According to r²SCAN, an O atom (bonded to 4 In; to 3 In without the defect; 3.73 Å from the defect) at interstitial H (charge -1; as a hydroxyl; nearest metals Ga at 2.4 Å, In at 2.5 Å, In at 2.6 Å, Ga at 2.6 Å and Ga at 2.8 Å) in amorphous ternary oxide containing indium and gallium in a mole ratio of 1 to 1 (remark: such values missed their lab check; a learned potential made the glass; it may ionize in a larger cell; metals trap two of the electrons, and in HSE06 such forms are almost never as stable as charge +1; includes a lasting rearrangement of the glass) has a quadrupole coupling C_Q of ¹⁷O of -3.35 MHz and a field-gradient asymmetry η of 0.20.
According to r²SCAN+rVV10, a surface Rh atom (bonded to H and 9 Rh, and to N of the adsorbate; 0.2 Å above the adsorbate-free surface's top heavy atom) beside the adsorbed product of the step NH3 → NH2* + H* (NH3 dissociates at a bond to H) on bare Rh(111) (coverage 1.01 per nm²) (remark: the product may have lower forms) has a bond length Rh-H of 1.83 Å, a shortest bond length Rh-Rh of 2.63 Å, a longest bond length Rh-Rh of 2.79 Å and a bond length Rh-N (to the adsorbate) of 2.06 Å.
At the r²SCAN + T-matrix and Boltzmann transport level, copper substituting for silicon in 4H-carborundum (4H, hexagonal Si site, charge state -2, 1 unpaired electron, defect concentration 1×10²⁰ cm⁻³, free-carrier scattering neglected) (remark: this method missed its lab check on dopants that give free carriers; the defect's scattering is probably a little low; leaves out scattering by the defect's spin or reorientation; rough, as its electronic state depends on the k-points; sensitive to a small gap between the defect's levels) shows a mean phonon-defect scattering rate from the force-constant change alone (2 THz) of 0.76 ns⁻¹, a mean phonon-defect scattering rate from the force-constant change alone (3 THz) of 4.3 ns⁻¹, a mean phonon-defect scattering rate from the force-constant change alone (4 THz) of 17 ns⁻¹, a mean phonon-defect scattering rate from the force-constant change alone (6 THz) of 150 ns⁻¹, a mean phonon-defect scattering rate from the force-constant change alone (8 THz) of 180 ns⁻¹ and a mean phonon-defect scattering rate from the force-constant change alone (12 THz) of 110 ns⁻¹.
At the HSE06 on r²SCAN geometries level, an O atom (neighbours Zn at 1.97 Å (which has 4 O), In at 2.10 Å (6 O), In at 2.19 Å (4 O), In at 2.42 Å (7 O); 3.58 Å from the defect) at an O vacancy (charge 0; the missing O was bonded to 3 In and 1 Ga; nearest metals In at 1.9 Å, In at 2.1 Å, In at 2.3 Å, Ga at 2.9 Å and Zn at 3.3 Å) in amorphous In-Ga-Zn oxide (In:Ga:Zn = 3:1:2) (remark: such values missed their lab check; a learned potential made the glass) shows a quadrupole coupling C_Q of ¹⁷O of 2.41 MHz and a field-gradient asymmetry η of 0.51.